Simulation summary

Formula, Space group, Method, Result
C10H28Cl4P4Si, P-1, r2SCAN+rVV10, average Bader volume of Si 5.0 Å3; average Bader volume of C 12.3 Å3; average Bader volume of P 14.5 Å3; average Bader volume of H 6.7 Å3; average Bader volume of Cl 30.6 Å3
K3Te6TlU2, C2/m, r2SCAN+rVV10, valence-band hole effective mass at an angle of 3° to c 1.2 m0; hole mass along the b-axis 2.1 m0; mh at 3° to the (100) plane normal 19 m0
As2InNaRb2, Ibam, r2SCAN+rVV10, cell volume per atom 30.6 A^3/atom
CeCl8K2, C2/m, r2SCAN+rVV10, electron effective mass for density of states calculations 36 m0; effective DOS Nc (T = 300 K) 5.3e+21 cm^-3; splitting between the lowest and second-lowest conduction bands 0.17 eV; hole effective mass mh* 6.2 m0; DOS effective mass m*_DOS (holes) 5.9 m0; effective density of states for holes at room temperature 3.6e+20 cm^-3